crystal	symmetry	functional	net spin moment [μB per atom]
(AsBr2Cl2)(BrCl2)	P21212	r2SCAN+D4	0.00
aluminum chloride	P21/c	r2SCAN+D4	0.00